Simulation summary

| formula | space group | system | method | remark | result |
|---|---|---|---|---|---|
| Hg2 Li1 Te4 Tl1 | Ama2 | - | PET-OMAD-S (machine-learned potential) | - | aggregate shear-wave velocity VS 1.222 km s⁻¹; elastic Debye temperature θD 126.5 K |
| Cu2 Ge1 Hg1 Se2 Te2 | Fmm2 | - | r2SCAN | - | volume per atom 25.9 A^3/atom |
| Al3 Au1 O6 | P-1 | - | SCAN0 | - | calculated minimum vertical band gap 4.672 eV |
| Cu1 S4 Zn3 | P-43m | - | r2SCAN | - | volume per atom 18.9 A^3/atom |
| Hg6SSe2Te3 | Pmm2 | - | PBEsol | - | Hill shear modulus 12.95 GPa; E_Hill 35.60 GPa; Poisson's ratio from the Hill-averaged bulk and shear moduli 0.374; polycrystalline longitudinal sound velocity 2.848 km s⁻¹; aggregate shear-wave velocity VS 1.278 km s⁻¹; elastic Debye temperature θD 136.6 K |
| As1 Bi4 La5 | Immm | - | MS-B86bl | - | D(E) averaged from about 0.2 eV below to about 0.2 eV above EF 0.138 states/eV per atom |
| C1 Mn6 N2 | P-31m | - | PET-OMat-S (machine-learned potential) | - | elastic constant C44 106.5 GPa; Poisson's ratio from the Hill-averaged bulk and shear moduli 0.233; polycrystalline longitudinal sound velocity 6.007 km s⁻¹; aggregate shear-wave velocity VS 3.546 km s⁻¹; elastic Debye temperature θD 546.6 K |
| Ca2 Ge1 O4 | Ama2 | - | MACE-MPA-0 (machine-learned potential) | without LO-TO splitting | highest Γ-point phonon frequency 707 cm⁻¹ |
| In3Ga2As2Sb3 | R3m | - | SevenNet-l3i5 (machine-learned potential) | - | volume per atom 31.4 A^3/atom |
| Ge10 Pb1 Sn5 | P3m1 | -2% biaxial strain in the (0001) plane | optB88-vdW | - | D(E) averaged from about 0.4 eV below to about 0.4 eV above EF 0.132 states/eV per atom |
| Cr1 Mn1 Pt6 | P4/mmm | - | revTPSS | - | net spin moment 0.86 μ_B/atom |
| Y3ScO6 | R-3 | +1.5% biaxial strain in the (10-10) plane | r2SCAN | - | volume per atom 14.4 A^3/atom |